When TbVO3 in Pnma, no. 62 is calculated with r2SCAN+U, the density is 7.55 g/cc and the E_hull (compound itself excluded from the hull) is -66 meV per atom.